Computed values

crystal; case; functional; remark; result
SiCl2N(C(CH3)(NCH(CH3)2))(CH(CH3)2) adsorbed on Ni-terminated δ-Ni2Si(100) (axes b < a < c); -; optB88-vdW//rev-vdW-DF2; the same calculation in rev-vdW-DF2 missed its lab check; formation energy relative to CH₄(g), NH₃(g), SiH₄(g), HCl(g) and H₂(g) 2.00 eV
an N vacancy near the interface of Si3N4 on the polar faces of GaN; 3.7 Å into the amorphous Si3N4 from interface 1, the Ga face, (0001), of GaN against Si3N4, at a site bonded to 3 Si, Fermi level at the VBM of GaN, against N2 molecules; HISS; "one site in one model; includes a wider rearrangement of the stack; not checked against measurements"; E^f (q = +1) -2.31 eV
CH₃C(C)CC(CH₂)CH₂(ads) on Ru(101̄5); -; RPBE//rev-vdW-DF2; the same calculation in rev-vdW-DF2 missed its lab check; formation energy referenced to gas-phase CH₄ and H₂ 7.88 eV
CH₂CH(C)O(ads) on Mo(111); -; RPBE//rev-vdW-DF2; the same calculation in rev-vdW-DF2 missed its lab check; ΔE_form with CH₄, H₂O and H₂ gases as the energy reference 3.35 eV